Simulation summary

At the LAK on r2SCAN geometries level, Ge-doped GaSb (F-43m, 6.25% of Ga sites substituted, 1.1×10²¹ cm⁻³) (without spin-orbit coupling, r2SCAN+rVV10 cell size and shape kept as before doping, periodically spaced neutral dopants) (remark: not checked against measurements) shows a spectral weight of the unfolded band at the Fermi surface of 54 %, a proportion of the band's wavefunction weight on Ge sites at E = E_F of 14 % and a projected weight of the undoped band on the atom to be replaced, at the Fermi surface of 2.9 %.
At the r²SCAN level, Cd-doped BAs (F-43m, 3.12% of B sites substituted, 1.1×10²¹ cm⁻³) (periodic dopants in charge state q = 0, undoped lattice parameters from r2SCAN, w/o SOC) (remark: not checked against measurements) shows a spectral weight of the unfolded band at the Fermi surface of 54 %, a proportion of the band's wavefunction weight on Cd sites at E = E_F of 11 % and a projected weight of the undoped band on the atom to be replaced, at the Fermi surface of 1.4 %.
At the r2SCAN on r2SCAN+rVV10 geometries level, R3m γ-InSe with 6.25% Zn_In (Zn concentration 1.1×10²¹ cm⁻³) (bulk, neutral dopants in a periodic supercell, site with 3 Se and 1 In neighbors below the layer midplane (along z), pristine r2SCAN+rVV10 lattice constants, 3m site symmetry, SOC neglected) (remark: not checked against measurements; another form is close in energy, and other methods may prefer it) shows a spectral weight of the unfolded band at the Fermi surface of 66 %, a proportion of the band's wavefunction weight on Zn sites at E = E_F of 5.5 % and a projected weight of the undoped band on the atom to be replaced, at the Fermi surface of 1.9 %.